* GaSbTe3, sheet: PBEsol work function 5.06 eV
* FeS (iron(II) sulfide), atomically thin sheet, +0.75% uniaxial strain in its plane, at right angles to a shortest lattice vector: PBEsol work function 4.88 eV